At the r2SCAN level, Sr2Cu2GaAlO7 (Ima2) shows a nearest-neighbour bond length d(Al–O) of 1.82 angstrom, a nearest-neighbour bond length d(Ga–O) of 1.84 angstrom, a nearest-neighbour bond length d(Cu–O) of 1.95 angstrom and a nearest-neighbour bond length d(Sr–O) of 2.45 angstrom. At the r2SCAN level, Sc2RuPt (P4/mmm) shows a nearest-neighbour bond length d(Sc–Pt) of 2.80 angstrom and a nearest-neighbour bond length d(Sc–Ru) of 2.80 angstrom. According to r2SCAN, Sr2Ca3Sn4 (P21/c) has a minimum Sn–Sn interatomic distance of 2.89 angstrom, a nearest-neighbour bond length d(Ca–Sn) of 3.21 angstrom and a nearest-neighbour bond length d(Sr–Sn) of 3.42 angstrom. According to r2SCAN, La6Ir3In (P21/m) has a nearest-neighbour bond length d(La–Ir) of 2.80 angstrom and a nearest-neighbour bond length d(La–In) of 3.41 angstrom.